Calculated properties

Within DFT (PBEsol), SrCaAuSb (space group F-43m) is found to have an electron effective mass of 0.13 m_e.
Zn<sub>3</sub>SeTe<sub>2</sub> (space group Imm2) was studied in DFT-LDA, where its electron effective mass equals 0.07 m_e.